Computed values

| compound | symmetry | theory | formation energy per atom [eV per atom] |
|---|---|---|---|
| In<sub>2</sub>AlSb<sub>3</sub> | #119 | GGA-PBEsol | -0.08 |